a-InGaZnO (In:Ga:Zn = 5:1:3), O atom (bonded to 3 In and 1 Zn; 3.39 Å from the defect) at an O vacancy (charge 0; the missing O was bonded to 3 In and 1 Zn; nearest metals In at 1.7 Å, In at 1.8 Å, In at 2.7 Å, Zn at 2.7 Å and In at 3.6 Å)
functional: DFT-r2SCAN
remark: such values missed their lab check; a learned potential made the glass; the sign means little, as η is near 1
¹⁷O quadrupole coupling constant (C_Q): 2.23 MHz
η_Q: 0.93

amorphous InGaO_x (In/Ga = 1/1), O atom (bonded to 3 In; to 4 In and 1 Ga without the defect; 3.12 Å from the defect) at interstitial H (charge +1; as a hydroxyl; nearest metals Ga at 2.4 Å, In at 2.7 Å, Ga at 3.0 Å, Ga at 3.0 Å and In at 3.1 Å)
functional: LAK on r2SCAN geometries
remark: such values missed their lab check; a learned potential made the glass
¹⁷O quadrupole coupling constant (C_Q): 5.18 MHz

amorphous InZnO_x (In/Zn = 2/1), O atom (bonded to 3 In and 1 Zn at 1.91 to 2.34 Å), defect-free, quenched sample 1
functional: LAK on r2SCAN geometries
remark: such values missed their lab check; a learned potential made the glass
¹⁷O quadrupole coupling constant (C_Q): 1.63 MHz

amorphous InGaZnO4 of low density (5.24 g/cm³), O atom (bonded to 2 Ga and 1 Zn at 1.84 to 1.95 Å), defect-free, quenched sample 4
functional: r2SCAN with semicore states
remark: such values missed their lab check; a learned potential made the glass
¹⁷O quadrupole coupling constant (C_Q): 5.67 MHz

non-crystalline In2O3, O atom (bonded to 4 In; 2.77 Å from the defect) at interstitial H (charge +1; as a hydroxyl; nearest metals In at 2.6 Å, In at 2.7 Å, In at 2.8 Å, In at 2.9 Å and In at 3.1 Å)
functional: HSE06 on r2SCAN geometries
remark: such values missed their lab check; a learned potential made the glass
¹⁷O quadrupole coupling constant (C_Q): 1.83 MHz

amorphous InGaO_x (In/Ga = 3/1), O atom (bonded to 4 In at 2.10 to 2.31 Å) (the higher in coupling of 2 such), defect-free, quenched sample 4
functional: r2SCAN with semicore states
remark: such values missed their lab check; a learned potential made the glass
¹⁷O quadrupole coupling constant (C_Q): -1.96 MHz

amorphous In-Ga-Zn oxide (In:Ga:Zn = 1:3:2), O atom (bonded to 1 In and 2 Ga at 1.85 to 2.17 Å), defect-free, quenched sample 1
functional: DFT-r2SCAN
remark: such values missed their lab check; a learned potential made the glass
¹⁷O quadrupole coupling constant (C_Q): 5.06 MHz
η_Q: 0.45

a-InGaZnO (In:Ga:Zn = 1:1:2), O atom (bonded to 1 In and 2 Zn; 3.58 Å from the defect) at interstitial H (charge -1; as H on metal; nearest metals Ga at 1.6 Å, Zn at 1.9 Å, Zn at 2.3 Å, In at 3.0 Å and Zn at 3.2 Å)
functional: DFT-r2SCAN
remark: such values missed their lab check; a learned potential made the glass; usually not the lowest form at this charge; includes a lasting rearrangement of the glass
¹⁷O quadrupole coupling constant (C_Q): 3.58 MHz
η_Q: 0.71

amorphous In-Ga-Zn oxide (In:Ga:Zn = 10:1:1), O atom (bonded to 4 In; to 3 In without the defect; 3.56 Å from the defect) at interstitial H (charge -1; as H on metal; nearest metals In at 1.8 Å, In at 1.8 Å, In at 3.2 Å, In at 3.3 Å and In at 3.5 Å)
functional: LAK on r2SCAN geometries
remark: such values missed their lab check; a learned potential made the glass; usually not the lowest form at this charge; includes a lasting rearrangement of the glass
¹⁷O quadrupole coupling constant (C_Q): -3.45 MHz

amorphous InGaO_x (In/Ga = 1/2), O atom (bonded to 1 In and 2 Ga at 1.84 to 2.19 Å), defect-free, quenched sample 2
functional: HSE06 on r2SCAN geometries
remark: such values missed their lab check; a learned potential made the glass
¹⁷O quadrupole coupling constant (C_Q): 5.12 MHz

a-InGaZnO (In:Ga:Zn = 2:1:2), O atom (bonded to 2 Ga and 1 Zn; to 1 In and 2 Ga without the defect; 3.17 Å from the defect) at an O vacancy holding two H (charge 0; as two H on metals; the missing O was bonded to 2 In and 2 Zn; nearest metals In at 2.2 Å, In at 2.2 Å, Zn at 2.6 Å, Zn at 3.1 Å and In at 3.7 Å)
functional: HSE06 on r2SCAN geometries
remark: such values missed their lab check; a learned potential made the glass
¹⁷O quadrupole coupling constant (C_Q): 4.40 MHz

a-InGaZnO (In:Ga:Zn = 2:1:1), O atom (bonded to 3 In and 1 Ga; 3.41 Å from the defect) at an O vacancy holding one H (charge -1; as H on metal; the missing O was bonded to 3 In and 1 Zn; nearest metals Ga at 1.6 Å, In at 1.7 Å, In at 2.4 Å, Zn at 3.0 Å and In at 3.6 Å)
functional: DFT-r2SCAN
remark: such values missed their lab check; a learned potential made the glass; metals trap two of the electrons, and in HSE06 such forms are almost never as stable as charge +1
¹⁷O quadrupole coupling constant (C_Q): 1.83 MHz
η_Q: 0.46

a-InGaZnO (In:Ga:Zn = 4:1:1), O atom (bonded to 2 In and 2 Zn at 1.93 to 2.37 Å), defect-free, quenched sample 1
functional: HSE06 on r2SCAN geometries
remark: such values missed their lab check; a learned potential made the glass
¹⁷O quadrupole coupling constant (C_Q): -1.59 MHz

a-InGaZnO (In:Ga:Zn = 2:2:1), O atom (bonded to 1 In and 2 Ga at 1.85 to 2.10 Å), defect-free, quenched sample 3
functional: LAK on r2SCAN geometries
remark: such values missed their lab check; a learned potential made the glass
¹⁷O quadrupole coupling constant (C_Q): 5.05 MHz

non-crystalline Ga2O3, O atom (bonded to 3 Ga; 3.89 Å from the defect) at interstitial H (charge -1; as a hydroxyl; nearest metals Ga at 2.2 Å, Ga at 2.7 Å, Ga at 3.0 Å, Ga at 3.2 Å and Ga at 3.3 Å)
functional: DFT-r2SCAN
remark: such values missed their lab check; a learned potential made the glass; metals trap two of the electrons, and in HSE06 such forms are almost never as stable as charge +1; includes a lasting rearrangement of the glass
¹⁷O quadrupole coupling constant (C_Q): 5.26 MHz
η_Q: 0.40

a-InGaZnO (In:Ga:Zn = 4:2:3), O atom (bonded to 2 In and 1 Ga; 2.78 Å from the defect) at an O vacancy holding one H (charge +1; as H on metal; the missing O was bonded to 3 In; nearest metals In at 2.0 Å, In at 2.2 Å, In at 2.2 Å, Ga at 3.0 Å and Zn at 3.1 Å)
functional: LAK on r2SCAN geometries
remark: such values missed their lab check; a learned potential made the glass
¹⁷O quadrupole coupling constant (C_Q): 5.62 MHz